Computed values

1. bare copper(111), isopropanol adsorbed, 0.88 nm² of surface per supercell: r2SCAN+rVV10 change in the cell's dipole moment on adsorption (positive if its positive end points outward) 0.48 e Å, change in work function on adsorption -0.97 eV, zero-point correction to the adsorption energy 0.01 eV, harmonic entropy of adsorption (250 °C, 1 bar) -152 J/(mol K)
2. the gas-phase dissociation Ti(NH2)3(NMe2) → Ti(NH2)2(NMe2) + NH2: ωB97M-V//ωB97X-D3(BJ) (remark: not checked against measurements) bond dissociation energy at 0 K 3.58 eV
3. praseodymium-doped HfO₂, monoclinic P21/c polymorph, 6.25% cation-site substitution, 1.56% of O sites vacant as compensation, zero pressure, one Hf₃₀Pr₂O₆₃ SQS: r2SCAN+rVV10 density 9.921 g/cm³, effective polar phonon frequency 334 cm-1
4. 4-monolayer-thick MoS₂ film stacked AbA/BcB/CbC/BcB from bottom to top, stacking sequence read from the bottom up, capital letters denote anions: rev-vdW-DF2 with spin-orbit coupling (remark: not checked against measurements) mean electrostatic potential at layer 2's atoms minus layer 1's (from the bottom) -52.9 mV, mean electrostatic potential at layer 3's atoms minus layer 2's (from the bottom) -1.6 mV, mean electrostatic potential at layer 4's atoms minus layer 3's (from the bottom) -8.7 mV
5. surface reaction SiCl₃N(C(CH₃)(NCH(CH₃)₂))(CH(CH₃)₂)(ads) → iPr-amd(ads) + SiCl₃(ads) on the Co/Si termination of CoSi(100), iPr-amd: N,N'-diisopropylacetamidinate: harmonic transition-state theory on optB88-vdW//rev-vdW-DF2 (remark: the same calculation in rev-vdW-DF2 missed its lab check on barriers; only an estimate, as no saddle converged; further bonds break past the saddle) log10 of the backward rate constant in s⁻¹ (300 °C, per site at unit coverages) -13.0, log10 of the reaction probability per collision from the gas (300 °C) -5.5
6. a-In–Ga–Zn–O with cation ratio In:Ga:Zn = 5:1:6, O atom (bonded to 1 In and 3 Zn; 1.70 Å from the defect) at interstitial H (charge +1; as a hydroxyl; nearest metals Zn at 2.2 Å, Zn at 2.3 Å, Zn at 2.4 Å, In at 2.8 Å and In at 2.9 Å): r²SCAN (remark: not checked against measurements; a learned potential made the glass; without the cell's charged background, about 0.2 eV higher per unit of positive charge; with the core hole its sign may differ) initial-state O 1s binding-energy shift (relative to its element's mean in the defect-free film) 0.22 eV, initial-state O 1s binding-energy shift (relative to the same atom without the defect) 0.27 eV
7. water-solvated Si(OH)₃-OZr(OH)₃, unreacted, with the bond to be attacked shown as a dash: B3LYP-D4/C-PCM Si-O distance (bond to the leaving group) 1.606 Å
8. dissociation of adsorbed CoCl₂ into adsorbed CoCl and Cl on the Al/Co-terminated CoAl(110) surface: harmonic transition-state theory on rev-vdW-DF2 (remark: this method missed its lab check on barriers; the program warned about an electronic state; it probably has a faster way to split; no saddle was found on the path) log10 of the backward rate constant in s⁻¹ (300 °C, per site at unit coverages) 8.0
9. GaN (gallium mononitride), magnesium substitutional on gallium, charge 0, spin 1/2, about C1 symmetry, nucleus: N with 3 Ga at 1.90 to 1.91 Å and 1 Mg at 2.05 Å, with the most spin, mean of 2 alike: HSE06 (remark: may not be the lowest state of this charge; the cell is far too small for this state) isotropic ¹⁴N hyperfine coupling a 1.47 MHz, axial ¹⁴N hyperfine coupling b (A∥ = a + 2b) 2.66 MHz, quadrupole coupling eQVzz/h of ¹⁴N -1.60 MHz, field-gradient asymmetry η 0.09, net spin on the atom (in its Voronoi cell) 0.050 electrons, net s spin on the atom (in its PAW sphere) 0.001 electrons
10. gas-phase dissociative electron attachment e⁻ + Zn(Me-amd)2 → Zn(Me-amd) + Me-amd⁻, Me-amd: N,N'-dimethylacetamidinato: ωB97M-V//ωB97X-D3(BJ) (remark: not checked against measurements) thermochemical threshold energy at 0 K 2.02 eV
11. clean (100) facet of TiN, ordered monolayer of the carboxylic acid C7H6O2 (R-COOH → RCOO* + ½ H2, R = phenyl), 4.48 molecules/nm², 2 per cell: rev-vdW-DF2 (remark: this kind of calculation missed its lab check; such tilts were far too large) mean tilt of the tails from the surface normal 5.5 degrees
12. gaseous TaHCl, name: chlorohydridotantalum: ωB97M-V without VV10//ωB97X-D3(BJ) (remark: not checked against measurements; a ground state's spin is unsure) mean static electronic polarizability 10.4 Å³
13. GaAl7N8 (Cm), Mo on Al's site, an ordered alloy, on the 4b site with 4 N neighbours at a mean 1.89 Å: r2SCAN with HSE06 band edges highest stable charge 3 e
14. Cl_Ni at the (111) twin boundary of MnP-type NiSi, area per solute atom of 1.14 nm²: RPBE (remark: not checked against measurements) segregation energy from a substitutional site in bulk NiSi (negative if bound) (most stable site) -1.61 eV
15. zircon-type hafnium(IV) silicate, complex of a nitrogen substitutional on oxygen and the hydrogen interstitial, charge +1, spin 1/2, about C1 symmetry, nucleus: O with 1 Si at 1.61 Å and 2 Hf at 2.18 to 2.26 Å, 2.54 Å from the atom with the most spin: HSE06 (remark: this charge is never the stable one) net p spin on the atom (in its PAW sphere) 0.036 electrons
16. AlN(0001) with 3/4 ML NH₂ and 1/4 ML NH₃ on the top-layer Al atoms, reaction N-H* + MoCp2H2 → N-MoH(C5H5)2* + H2 (MoCp2H2 = bis(cyclopentadienyl)dihydridomolybdenum), 1.00 nm² of surface per supercell: HSE06-D3(BJ)//r2SCAN+rVV10 (remark: not checked against measurements; other bonds change too; the polar slab has an unscreened field) reaction energy (from the separated reactants to the separated products) 1.90 eV
17. substitutional N on an O site with added H near the amorphous HfO₂/amorphous InGaZn₄O₇ interface, 0.5 Å into the a-InGaZn₄O₇ from interface 1: HISS (remark: one site in one model; the passivant doesn't stay bonded at the defect; its depth differs with its charge; not checked against measurements) binding energy (positive if bound) relative to a free H atom (charge +1 before and after) 4.02 eV
18. bare tungsten(110), reaction Hf(OiPr)4 → Hf(OiPr)3* + OiPr* (Hf(OiPr)4 = tetraisopropoxohafnium) at a full inhibitor layer of acetic acid (bound by AcOH → C2H3O2* + ½ H2; 7.4 per nm²), less one molecule per cell,, 1.48 nm² supercell, gas pressure 10 Pa: transition-state theory on optB88-vdW//r2SCAN+rVV10 (remark: not checked against measurements; a higher saddle may lie on the way; the inhibitors move aside, over an unknown barrier; the product can fall back, so it assumes a further step that takes 1 s; with estimated vibrations) log10 of the net rate per site in s⁻¹, ignoring competing reactions (150 °C) -39.3, log10 of the net rate per site in s⁻¹, ignoring competing reactions (250 °C) -32.9, log10 of the net rate per site in s⁻¹, ignoring competing reactions (350 °C) -29.4
19. Pt(CH₂CHCH₂)₂–purge–SiH₃Cl–purge sequence for thermal ALD of PtSi on the Si-terminated PtSi(011) substrate (lattice constants b < a < c), doses: 10 Pa for 2 s then 100 Pa for 10 s, with 5 s purges: a mean-field microkinetic model on rev-vdW-DF2 (worse than guessing on published processes) (remark: this model missed its lab check; growth from the precursor alone may be false; the model has no sink for the precursor's carbon, so any that stays limits growth; some by-products' volatility is assumed; saturation is unsure, as dense layers rebuild the surface; self-limited growth, with solid C favoured) net Pt growth per cycle (400 °C) 0.15 atoms/nm², net Si growth per cycle (400 °C) 0.15 atoms/nm²
20. step in which adsorbed CH₂CHC(O)CHCHCCH and adsorbed O react to give adsorbed CHCHC(O)CHCHCCH and adsorbed OH on Mo(110): harmonic transition-state theory on optB88-vdW//rev-vdW-DF2 (remark: the same calculation in rev-vdW-DF2 missed its lab check on barriers) log10 of the forward rate constant in s⁻¹ (200 °C, per site at unit coverages) -2.4, log10 of the forward rate constant in s⁻¹ (300 °C, per site at unit coverages) 0.3, log10 of the forward rate constant in s⁻¹ (400 °C, per site at unit coverages) 2.2, log10 of the backward rate constant in s⁻¹ (300 °C, per site at unit coverages) 5.3
21. gas-phase dissociative ionization e⁻ + SnMe2F2 → SnMe2F + F⁺ + 2 e⁻: PBE0-D3(BJ)//ωB97X-D3(BJ) (remark: not checked against measurements) thermochemical threshold energy at 0 K 22.47 eV
22. sinoite (disilicon dinitride oxide), zinc substitutional on silicon, charge 0, spin 1, about C1 symmetry, nucleus: Zn with 1 O at 1.82 Å and 3 N at 1.92 to 1.99 Å, part of the defect, 1.95 Å from the atom with the most spin: DD-PBE0 on HSE06 geometries (remark: the isotropic part lacks core polarization) isotropic ⁶⁷Zn hyperfine coupling a -19.1 MHz, axial ⁶⁷Zn hyperfine coupling b (A∥ = a + 2b) 1.29 MHz
23. a free-standing (110) film of 6 cation layers cut from rutile (P42/mnm) TiO2, bare: r2SCAN+rVV10 (remark: not checked against measurements) mean bond length of O bound to 2 cations (at the surface) 1.82 Å, mean Bader charge of O bound to 2 cations (at the surface) -1.03 e, mean bond length of O bound to 3 cations (at the surface) 1.97 Å, mean Bader charge of O bound to 3 cations (at the surface) -1.21 e
24. interstitial Ru in amorphous HfAl₂O₅, Fermi level at the middle of the band gap: r2SCAN+rVV10 on r2SCAN geometries (remark: not checked against measurements; a learned potential made the glass) most stable charge state 2 e
25. an extra Li atom in silicon-rich hydrogenated amorphous silicon nitride (SiN:H) with 13% H, Fermi level at mid-gap: r²SCAN (remark: not checked against measurements; the glass is a bond-switching model) most stable charge state 1 e
26. Nd-doped polar orthorhombic Hf₀.₅Zr₀.₅O₂ (Pca2₁) with Nd on 18.8% of cation sites and charge-compensating vacancies on 4.69% of O sites, zero external stress, one Hf₁₃Zr₁₃Nd₆O₆₁ SQS supercell, one domain, index 1 for the long axis and 3 for the polar axis, pointing along P relative to fluorite: r²SCAN (remark: not checked against measurements; the polar phase is strongly distorted) piezoelectric constant d33 0.1 pm/V, piezoelectric constant d31 0.2 pm/V, piezoelectric constant d32 -1.7 pm/V, piezoelectric constant d15 2.4 pm/V, piezoelectric constant d24 8.1 pm/V, piezoelectric constant d33,f of a clamped film (along c) -0.42 pm/V
27. pristine bixbyite-type In₂O₃(111), C atom (in C2H3O2; bonded to 3 H and C) of reacted acetic acid (split into C2H3O2 (on In) and H (on O)), areal coverage of 0.56 per square nanometer: r2SCAN ΔSCF on r2SCAN+rVV10 geometries (remark: other products may be lower) core-level C 1s binding energy (from the vacuum level of the adsorbate-free surface, calibrated to one measured line) 290.74 eV
28. amorphous MoO₃ slab with a surface OH density of 4.1 per nm², modeling the native oxide on molybdenum, reaction [C2H5O]* + MoCl5 → Cl* + [C2H5O]MoCl4 at a full inhibitor layer of ethanol (bound by EtOH + OH* → C2H5O* + H2O; 3.4 per nm²), less one molecule per cell,, 1.46 nm² of surface per supercell: r2SCAN+rVV10 (remark: one patch of a glass that a learned potential made) Bader charge of the reacting O atom at the transition state -1.14 e, Bader charge of the reacting Cl atom at the transition state -0.51 e
29. gaseous GeMe3(CF3): PBE0-D3(BJ) shortest Ge-C distance (centre to ligand) 1.941 Å, longest Ge-C distance (centre to ligand) 2.009 Å, intrinsic atomic orbital charge on the central Ge 0.97 e, Bader charge on the central Ge 1.61 e
30. Ru(CH3C(O)CHC(CH2)O)(acac)2 adsorbed on Ru(0001) precovered with 15.7 Si per nm², 1.59 nm² cell, acac: acetylacetonate: rev-vdW-DF2 (remark: the search may have missed a lower arrangement of the layer) shortest bond from adsorbate Ru to surface Si 2.36 Å, shortest bond from adsorbate O to surface Si 1.67 Å, shortest bond from adsorbate C to surface Si 1.92 Å, longest C-C bond length within the adsorbate 1.55 Å, longest Ru-O bond length within the adsorbate 2.29 Å, longest C-O bond length within the adsorbate 1.48 Å
31. InGaZnO₄ (indium gallium zinc oxide) (P2/m, No. 10), complex of an aluminum substitutional on gallium and an oxygen self-interstitial, Ga and Zn ordered in rows, charge +1, C1 but nearly Cs symmetry, local vibrational mode: the highest of 3, mainly a stretch of O-O: r²SCAN (remark: its lab check passed, but had no case like this; a nearby empty level may soften the modes too much) harmonic wavenumber 1088 cm-1, harmonic wavenumber (¹⁸O in place of ¹⁶O at the defect's O) 1058 cm-1, harmonic wavenumber (¹⁸O in place of ¹⁶O at an O 1.34 Å from the defect's O) 1058 cm-1
32. Al(CH₃)Cl* → Al(CH₃)* + Cl* on the Al-terminated RuAl(100) surface: RPBE//rev-vdW-DF2 activation barrier from the adsorbed reactant 0.52 eV